{"compound": "amorphous gallium zinc oxide with an atomic Ga:Zn ratio of 1:1", "system": "Ga atom (bonded to 4 O; 3.15 Å from the defect) at an O vacancy (charge +2; the missing O was bonded to 1 Ga and 2 Zn; nearest metals Ga at 2.3 Å, Zn at 2.4 Å, Zn at 2.9 Å, Ga at 2.9 Å and Ga at 3.1 Å)", "method": "DFT (r2SCAN)", "remark": "not checked against measurements; a learned potential made the glass; without the cell's charged background, about 0.2 eV higher per unit of positive charge; with the core hole its sign may differ", "initial-state contribution to the Ga 1s binding energy shift from the average over Ga atoms in the defect-free film [eV]": 0.46, "initial-state Ga 1s core-level binding energy shift relative to the same atom in the defect-free structure [eV]": 0.27}
{"compound": "ordered Mg0.5Zn0.5O", "space_group": "Pmc21", "system": "P atom occupying an O lattice site (P_{O}), ordered alloy, Wyckoff position 2a, neighbors: 2 Mg + 2 Zn, mean distance 1.98 Å, optimal growth conditions for incorporation on this site, element-referenced chemical potentials P: -1.41 eV, O: -3.28 eV", "method": "r2SCAN with HSE06 band edges", "remark": "the host itself is unstable; the chemical potentials are unsure; not checked against measurements", "charge-state +2 formation energy (EF at the VB maximum) [eV]": 0.76, "charge-state +1 formation energy (EF at the VB maximum) [eV]": 2.45, "charge-state 0 formation energy (EF at the VB maximum) [eV]": 4.36, "charge-state -1 formation energy (EF at the VB maximum) [eV]": 7.18, "defect formation energy E^f for a mid-gap Fermi level [eV]": 4.36}
{"compound": "OH-covered (0001) face of α-Al2O3 bearing 15.3 bridging OH groups per square nanometre", "system": "ordered monolayer of the aminosilane C10H12F5NSi (O-H* + R-SiMe2(NMe2) → O-SiMe2R* + HNMe2, R = pentafluorophenyl)", "method": "BEEF-vdW on rev-vdW-DF2 geometries", "remark": "this kind of calculation missed its lab check; at one density or more, includes a rearrangement of the surface", "most favourable monolayer density in terms of energy per molecule (of 2.04, 2.56 and 3.41) [molecules/nm²]": 2.04}
{"compound": "a shorted capacitor of polar (Pca21) Hf0.5Zr0.5O2 (001) between Mo(110) electrodes", "system": "8 cation planes thick, ordered alloy, bcc Mo strained to fit the film, abrupt single-domain model, polarization counted from cubic fluorite, with V in place of all the outermost cations and 1/2 O added for each outermost cation at its top interface", "method": "PBEsol on r2SCAN+rVV10 geometries", "remark": "not checked against measurements", "energy difference between polarization states (up minus down) [J/m^2]": -0.73}
{"compound": "aqueous reaction H3PO4 + Ga(OH)2(NHGaF2(H2O))(H2O) → P(O)(OH)2(OGaF2(H2O)) + Ga(OH)2(NH2)(H2O)", "system": "in pure water, 1 M undissociated molecules, continuum solvation only", "method": "DLPNO-CCSD(T)/CBS//B3LYP-D4 plus ωB97M-V/SMD solvation", "remark": "checked against only a few measurements", "G(products) − G(reactants) at 25 °C [kJ/mol]": -31.3}
{"compound": "amorphous indium zinc oxide with an atomic In:Zn ratio of 1:1", "system": "O atom (neighbours Zn at 1.97 Å (which has 4 O), In at 2.11 Å (5 O), In at 2.18 Å (6 O), In at 2.61 Å (4 O); 2.88 Å from the defect) at an O vacancy with one H 2.0 Å away (charge -1; as H on metal; the missing O was bonded to 1 In and 3 Zn; the metals nearest to the vacant site are In at 1.6 Å, Zn at 1.9 Å, Zn at 2.1 Å, Zn at 2.6 Å and Zn at 3.3 Å)", "method": "HSE06 ΔSCF on r2SCAN geometries", "remark": "not checked against measurements; a learned potential made the glass; it may ionize in a larger cell; metals trap two of the electrons, and in HSE06 such forms are almost never as stable as charge +1; without the cell's charged background, about 0.2 eV higher per unit of positive charge", "O 1s core-level binding energy shift relative to the O average in the defect-free film [eV]": -0.24}
{"compound": "antimony substituting for silicon at the (211) twin boundary in C11b WSi2", "system": "Si substitutional site, 2.0 Å off the boundary plane, 1 solute/0.85 nm²", "method": "DFT (r2SCAN)", "remark": "not checked against measurements", "impurity segregation energy with respect to a substitutional lattice site in bulk WSi2 (negative if bound) [eV]": 0.08}
{"compound": "TaN", "space_group": "P-6m2", "system": "free-standing 1.34 nm diameter [0001] nanowire, 38 atoms per repeat, as Ta19N19", "method": "RPBE on rescaled r2SCAN geometries", "remark": "not checked against measurements", "formation energy per atom relative to the parent bulk crystal at 0 K [eV atom⁻¹]": 0.552, "effective surface energy γ_eff at 0 K (excess energy per nominal area) [J/m^2]": 2.71}
{"compound": "c-silicon", "system": "Au–Sb defect pair (Au_{Si}–Sb_{Si}), charge 0, spin 1, about C3v symmetry, nucleus: Si with 4 Si at 2.34 to 2.36 Å, 5.85 Å from the atom with the most spin, mean of 3 alike", "method": "PBEsol on HSE06 geometries", "remark": "the ground state is unsure", "∫(ρ↑ − ρ↓) dV over the atom's Voronoi cell [electrons]": 0.020}
{"compound": "H3PO4-promoted aqueous-phase hydrolysis of the Si-N linkage in the Si(NH2)3-NHSi(CH3)3 cluster representing SiCN", "system": "extra explicit waters: 3, etchant: 1 M, mechanism: associative", "method": "ωB97M-V/SMD//B3LYP-D4", "remark": "this method missed its lab check", "G(reactant complex) − G(separated reactants) at 25 °C [kJ/mol]": -21.0, "Gibbs energy of activation Δ‡G for TS1 measured from the isolated reactants (formation of the Si-O bond, 25 °C) [kJ/mol]": 2.4, "TS2 free energy vs. free reactants (2 H transfers, 25 °C) [kJ/mol]": -2.8, "ΔG(separated reactants → adduct Int2) at 25 °C [kJ/mol]": -53.9}
{"compound": "4H-silicon carbide", "system": "Ti–vacancy defect pair (Ti_{Si}–V_{Si}), on a hexagonal Si lattice site and a quasi-cubic Si lattice site, respectively, total spin moment 3 μB in the -1 charge state and 2 μB in the -2 charge state", "method": "DFT (r2SCAN)", "remark": "the same atoms are lower as another defect; the spin is unsure; such values missed their lab check", "PL FWHM (0 K, electron capture, initial charge -1) [eV]": 0.31, "free-to-bound emission linewidth at 0 K (hole capture in charge state -2) [eV]": 0.35}
{"compound": "dissociation of adsorbed Al(C2H5)3 into adsorbed Al(C2H5)2 and C2H5 on Al-terminated Al3Ta(110) with 5.7 preadsorbed Br atoms per nm²", "system": "A = 1.4 nm²", "method": "RPBE//rev-vdW-DF2", "remark": "the barrier may be far too high, as the path may not begin at the reactant's lowest pose; the layer rearranges into a higher form than its reference, and a lower one may exist; only an estimate, as no saddle converged; it binds differently on the clean surface; the clean surface's value is doubtful", "difference in gas-referenced transition-state energy between the covered and clean surfaces (covered − clean) [eV]": 0.56}
{"compound": "Ni adatom formation via Ni(CH3N(CH2)CH2CH2N(CH3)CH3)* → Ni* + CH3N(CH2)CH2CH2N(CH3)CH3* on the Al-terminated (100) face of NiAl", "method": "harmonic transition-state theory on r2SCAN+rVV10//rev-vdW-DF2", "remark": "the same calculation in rev-vdW-DF2 missed its lab check on barriers; the barrier may be far too high, as the top wasn't joined to the reactant; no saddle, as the path falls straight to the products", "log10 k_fwd (s⁻¹) at 200 °C": 4.2, "log10 k_fwd (s⁻¹) at 300 °C": 5.8, "log10 k_fwd (s⁻¹) at 400 °C": 6.9, "base-10 logarithm of the per-site reverse rate constant in s⁻¹ at 300 °C and unit coverages": 10.2}
{"compound": "ZnO(10-10) (wurtzite, clean surface)", "system": "Cl atom (bonded to Hf, and to Zn of the surface; one of 4 alike) of intact adsorbed HfCl4, areal coverage of 0.75 per square nanometer", "method": "PBEsol ΔSCF on r2SCAN+rVV10 geometries", "remark": "its lab check passed, but had no case like this", "Cl 2p3/2 binding energy (referenced to the vacuum level of the adsorbate-free surface, calibrated to one measured line) [eV]": 204.30}
{"compound": "reaction MoH2Cp2* + H* → MoHCp2* + H2* on Mo/N-terminated β-Mo2N(001)", "method": "harmonic transition-state theory on RPBE//rev-vdW-DF2", "remark": "an adsorbate's ring lies on the surface, and has nearly left its metal; only an estimate, as no saddle converged", "log10 of the forward rate constant in s⁻¹ at 200 °C, per site at unit coverages": -11.6, "log10 of the forward rate constant in s⁻¹ at 300 °C, per site at unit coverages": -7.3, "log10 of the forward rate constant in s⁻¹ at 400 °C, per site at unit coverages": -4.2, "base-10 logarithm of the per-site reverse rate constant in s⁻¹ at 300 °C and unit coverages": -1.9}
{"compound": "the reaction HI* → H* + I* on Ru(0001) precovered with 1.9 (Cp) per nm²", "system": "1.59 nm² cell", "method": "harmonic transition-state theory on rev-vdW-DF2", "remark": "this method missed its lab check on clean surfaces' barriers", "log10 k_fwd (s⁻¹) at 200 °C": 10.7, "log10 k_fwd (s⁻¹) at 300 °C": 11.1, "log10 k_fwd (s⁻¹) at 400 °C": 11.3, "base-10 logarithm of the per-site reverse rate constant in s⁻¹ at 300 °C and unit coverages": -8.1}
{"compound": "reaction Mo(C6H6)2* → Mo(cyclo[CCHCHCHCHCH])(C6H6)* + H* on Si-terminated tetragonal MoSi2(112) precovered with 19.4 Mo per nm²", "system": "A = 1.65 nm²", "method": "rev-vdW-DF2", "remark": "the barrier may be far too high, as the path may not begin at the reactant's lowest pose; the surface itself rearranges", "TS C···H distance (bond cleavage) [angstrom]": 1.51, "magnitude of the TS imaginary frequency with the slab atoms held fixed [1/cm]": 1031, "net QTAIM charge on the adsorbate in the transition state [e]": -2.10, "zero-point energy correction to the forward activation energy [eV]": -0.18}
{"compound": "La on Hf's site near the interface of monoclinic HfO2(001) on amorphous SiO2", "system": "0.9 Å into the monoclinic HfO2 from interface 2, at a site bonded to 7 O", "method": "HISS", "remark": "one site in one model; a metastable level in HSE06; involves a charge at which the stack's own anions bond to each other; the same calculation in HSE06 missed its lab check", "height of the +1/0 charge-state transition level above the valence band maximum of monoclinic HfO2 [eV]": 2.01}
{"compound": "bare Pd(111)", "system": "surface Pd atom (bonded to H and 9 Pd; 0.1 Å above the adsorbate-free surface's top heavy atom; one of 2 alike) beside reacted SiHCl3 (split into Cl3Si (on Pd) and H (on Pd)), coverage 0.95 per nm²", "method": "r2SCAN+rVV10", "remark": "other products may be lower", "bonded Pd–H distance [angstrom]": 1.77, "lower end of the Pd–Pd bond-length range [angstrom]": 2.72, "longest Pd–Pd bond length [angstrom]": 2.80}
{"compound": "amorphous indium gallium oxide with an atomic In:Ga ratio of 3:1", "system": "Ga atom (bonded to 4 O; 3.59 Å from the defect) at an O vacancy (charge 0; the missing O was bonded to 2 In and 1 Ga; nearest metals In at 1.9 Å, In at 2.1 Å, Ga at 2.1 Å, In at 3.4 Å and In at 3.5 Å)", "method": "DFT (r2SCAN)", "remark": "such values missed their lab check; a learned potential made the glass; it may ionize in a larger cell; the sign means little, as η is near 1", "⁷¹Ga QCC (C_Q) [MHz]": 16.8, "asymmetry parameter η of the electric field gradient tensor": 0.91}
{"compound": "hexagonal gallium nitride", "system": "Ge–Zn defect pair (Ge_{Ga}–Zn_{Ga}), ground-state configuration in each charge state", "method": "hybrid DFT (HSE06)", "remark": "not checked against measurements", "hydrostatic strain-induced shift in formation energy for charge state q = 0 at ΔV/V = -1.5% [meV]": 8, "hydrostatic strain-induced shift in formation energy for charge state q = 0 at ΔV/V = +1.5% [meV]": -8, "E_form(ε_biax = -2%) − E_form(ε_biax = 0), (001) plane, q = 0 [meV]": 13, "E_form(ε_biax = +2%) − E_form(ε_biax = 0), (001) plane, q = 0 [meV]": -28, "formation energy at -1% strain under [100] uniaxial stress relative to the unstrained crystal, charge state 0, energetically most favourable orientation [meV]": 1, "formation energy at +1% strain under [100] uniaxial stress relative to the unstrained crystal, charge state 0, energetically most favourable orientation [meV]": -8}
{"compound": "ZnEt2 adsorbed on AlN(0001), with three F for every four top Al atoms", "system": "coverage 1.00 per nm², reacted: split into ZnC2H5 (on F) and C2H5 (on Al), 1 Zn-C bond opened", "method": "RPBE-D3//r2SCAN+rVV10", "remark": "not checked against measurements; the slab has an unscreened polarization field; other products may be lower", "reactive adsorption energy E_ads vs. gas-phase adsorbate (more negative = stronger binding) [eV]": -2.68}
{"compound": "2H-WS2 (P63/mmc) doped on the S site to F/(F + S) = 6.25% (2.3×10²¹ cm⁻³)", "system": "bulk layered material, dopants in the neutral charge state, periodically repeated, pristine-host r2SCAN+rVV10 cell, Cs (m) point symmetry at the dopant site, without SOC", "method": "LAK on r2SCAN+rVV10 geometries", "remark": "not checked against measurements; another form is close in energy, and other methods may prefer it; one dopant per cell can't show mixed charge states", "free carriers per dopant in the host bands": 0.00}
{"compound": "SiO2 on strained Si0.75Ge0.25(001), lattice-matched in-plane to Si", "system": "Si dangling bond (backed by two Si and one Ge, a model of the Pb1 centre) near the interface, 1.0 Å into the Si0.75Ge0.25 from interface 1, total charge 0, reaction: Si-H → H in one of that atom's back bonds", "method": "HISS", "remark": "one path at one site in one model; the same calculation in HSE06 missed its lab check", "ETS − EIS [eV]": 2.12, "barrier height for the reverse reaction [eV]": 0.12, "ΔE_rxn [eV]": 2.00}
{"compound": "reaction RhCp(CO)2* → Rh(CO)2* + (Cp)* on Rh(211) precovered with 7.9 O per nm²", "system": "A = 1.78 nm²", "method": "harmonic transition-state theory on RPBE//rev-vdW-DF2", "remark": "the layer rearranges into a higher form than its reference, and a lower one may exist; an adsorbate's ring lies on the surface, and has nearly left its metal; may be too fast, as any rise to the separated fragments isn't counted; the reactant is unbound in this method, so this means little", "log10 k_fwd (s⁻¹) at 200 °C": 5.3, "log10 k_fwd (s⁻¹) at 300 °C": 6.7, "log10 k_fwd (s⁻¹) at 400 °C": 7.7}
{"compound": "interstitial O near the interface of Al2O3 on GaN(0001)", "system": "0.0 Å into the GaN from interface 2, the N face, (000-1), of GaN against Al2O3, bonded to 3 Ga at charge +2, bonded to 3 Al at charge -2", "method": "DFT (r2SCAN)", "remark": "one site in one model; a metastable level in HSE06; not converged with the cell's size; its depth differs with its charge; the same calculation in HSE06 missed its lab check", "(-1/-2) charge transition level above the VBM of GaN [eV]": 0.38}
{"compound": "a-InGaZnO4 (cooled at 270 K/ps) with interstitial F", "system": "site where it relaxes to a fluoride ion in charge state -1, F coordinated to two In atoms at 2.09 and 2.26 Å, EF at the CBM, relative to ½F2", "method": "HSE06 (relaxed in HSE06)", "remark": "a learned potential made the glass; not checked against measurements; one site in one model", "defect formation energy E^f[X^q] for q = -1 [eV]": -3.72}
{"compound": "amorphous indium zinc oxide with an atomic In:Zn ratio of 1:3", "system": "Zn atom (bonded to 4 O; to 5 O without the defect; 2.99 Å from the defect) at interstitial H (charge +1; as a hydroxyl; nearest metals Zn at 2.4 Å, In at 2.5 Å, Zn at 2.5 Å, In at 2.6 Å and Zn at 3.0 Å)", "method": "HSE06 on r2SCAN geometries", "remark": "such values missed their lab check; a learned potential made the glass", "zinc-67 quadrupolar coupling C_Q [MHz]": 23.5}
{"compound": "amorphous indium gallium oxide with an atomic In:Ga ratio of 2:1", "system": "H atom (neighbours In at 1.89 Å (which has 5 O), In at 2.02 Å (5 O), In at 2.18 Å (5 O); nearest O at 2.53 and 2.58 Å) at an O vacancy holding one H (charge +1; as H on metal; the missing O was bonded to 3 In and 1 Ga; nearest metals In at 2.2 Å, In at 2.2 Å, In at 2.2 Å, Ga at 2.3 Å and Ga at 4.0 Å)", "method": "DFT (r2SCAN)", "remark": "such values missed their lab check, which had only other elements; a learned potential made the glass; the sign means little, as η is near 1", "²H quadrupole coupling C_Q (eQV_zz/h) [MHz]": -0.035, "asymmetry parameter η of the electric field gradient tensor": 0.90}
{"compound": "β-Ga2O3", "space_group": "C2/m", "system": "Al on Ga's site next to Ti on Ga's site, charge 0, spin 1/2, on the Ga site with 6 O at a mean 2.00 Å and the Ga site with 6 O at a mean 2.00 Å, about C1 symmetry, nucleus: Ti with 6 O at 1.96 to 2.15 Å, part of the defect and with the most spin", "method": "hybrid DFT (HSE06)", "remark": "transition-metal guests' couplings missed their lab check; the orbital term is left out, and may be large", "A_dip(⁴⁷Ti) (A∥ = A_iso + 2A_dip) [MHz]": 17.2}
{"compound": "amorphous indium gallium zinc oxide with an atomic ratio of In:Ga:Zn = 2:1:3", "system": "Ga atom (bonded to 4 O; 3.24 Å from the defect) at interstitial H (charge +1; as a hydroxyl; nearest metals In at 2.7 Å, In at 2.8 Å, Zn at 2.8 Å, Zn at 2.8 Å and Ga at 3.1 Å)", "method": "LAK on r2SCAN geometries", "remark": "such values missed their lab check; a learned potential made the glass; includes a lasting rearrangement of the glass", "⁷¹Ga QCC (C_Q) [MHz]": -16.2}
{"compound": "gas-phase oxidative addition Ir(C2H4)Cp + CH4 → IrH(C2H4)(CH3)Cp", "method": "PW6B95-D3(BJ)//ωB97X-D3(BJ)", "remark": "the same calculation in ωB97M-V missed its lab check on transition metals' reaction enthalpies", "ΔHr(T = 298 K) [kJ/mol]": -83.0}